Q: What does PBEsol give for HfZrSbN (P-6m2) (remark: without LO-TO splitting)?
A: The highest optical phonon frequency at Γ is 499 cm⁻¹.